Simulation summary

DFT-r2SCAN run on ScGe3 (Pm-3m) finished: E_f = -0.2 eV per atom
DFT-r2SCAN run on ZrTiC2 (R-3m) finished: E_f = -0.9 eV per atom
r²SCAN+rVV10 run on Cs5Ta4ReOF28 (P1) finished: E_f = -3.3 eV per atom
DFT-PBEsol run on Ac4Cd3In5 (P3m1) finished: E_f = -0.5 eV per atom
r²SCAN+U run on NiCoO2 (R-3m) finished: E_f = -1.2 eV per atom
r²SCAN+rVV10 run on Cs2Te3 (Cmc2_1) finished: E_f = -0.9 eV per atom
DFT-PBEsol run on RuZn5 (I4/m) finished: E_f = -0.1 eV per atom
DFT-r2SCAN run on TiAl3 (titanium trialuminide) (I4/mmm) finished: E_f = -0.4 eV per atom [observed: TiAl3 (DO22, I4/mmm): formation enthalpy = -146.4 kJ/mol (298 K)]
DFT-HSE06 run on ScMgNiIn (F-43m) finished: E_f = -0.3 eV per atom
HSE06+D3 run on Sn3S5 (R3m) finished: E_f = -0.5 eV per atom
HSE06+D3 run on MoS2 (molybdenum(IV) sulfide) (P6_3/mmc) finished: E_f = -1.0 eV per atom [observed: formation enthalpy = -65.8 kcal/mol (298 K)]
optB86b-vdW run on Pt3Zn2Ga (Pmmm) finished: E_f = -0.6 eV per atom
r²SCAN+rVV10 run on NaHgAsS4 (I-4) finished: E_f = -0.4 eV per atom
DFT-r2SCAN run on NaCa2Ga2N2F (P4/nmm) finished: E_f = -1.4 eV per atom
r²SCAN+U+rVV10 run on Co3Si4O10Cl2 (P-1) finished: E_f = -2.4 eV per atom
DFT-r2SCAN run on Cs2ZnPb (Cmcm) finished: E_f = -0.2 eV per atom